bilayer SnPHO3; r²SCAN+rVV10; work of separation 0.333 J/m2; shear stiffness 45.6 GPa/nm; van der Waals gap (nucleus to nucleus) 1.465 Å
interface between TiN(001) and LaPO₄(001); r²SCAN+rVV10 (remark: this method failed a lab check: a work of adhesion's change between two substrates); work of separation 0.90 J/m2; min(W_sep, 2γ_metal) 0.90 J/m2; equilibrium contact angle 120 degrees
NiAl(110) on BaO-ended BaTiO3(001) (cubic perovskite structure); r²SCAN+rVV10 (remark: the interface didn't stay intact; this method failed a lab check: a work of adhesion's change between two substrates); work of separation 0.84 J/m2; min(W_sep, 2γ_metal) 0.84 J/m2; equilibrium contact angle 125 degrees
Pnma PtSi(101) on F-43m SiGe(110); r²SCAN+rVV10 (remark: this method failed a lab check: work of separation); work of separation 2.42 J/m2
R-3 ZnGeO3(0001) on P-421m BaSe3(100); r²SCAN+rVV10; work of separation 0.48 J/m2; minimum distance across the interface d_min 2.47 Å; interface dipole barrier 0.52 eV
ZnAs₂(100) covered by ZnSe(100); r²SCAN+rVV10; work of separation 0.56 J/m2; minimum distance across the interface d_min 2.41 Å; interface dipole barrier 0.68 eV
interface between Bi(0001) and NiSi₂(111); r²SCAN+rVV10; work of separation 0.67 J/m2; equilibrium contact angle 0 degrees; equilibrium interface separation deq 2.56 Å
interface between Cu(111) and TiSi-terminated Ti₅Si₃(0001); r²SCAN+rVV10; work of separation 3.13 J/m2; min(W_sep, 2γ_metal) 3.13 J/m2; equilibrium contact angle 47 degrees; equilibrium interface separation deq 2.01 Å
Fm-3m ErAs(100) on R-3m RbHoS2(0001); r²SCAN+rVV10 (remark: this method failed a lab check: work of separation); work of separation 0.25 J/m2
V₃B₂(201) covered by BaNbO₃(110); r²SCAN+rVV10; work of separation 2.68 J/m2; minimum distance across the interface d_min 1.90 Å; work function difference (film minus the substrate) -1.59 eV
PbSe(100) covered by RuAl(110); r²SCAN+rVV10 (remark: this method failed a lab check: work of separation); work of separation 1.66 J/m2
Ge₂Sb₂Te₅(0001) covered by V₂O₅(001); r²SCAN+rVV10; work of separation 0.37 J/m2; minimum distance across the interface d_min 2.90 Å; interface dipole barrier 2.57 eV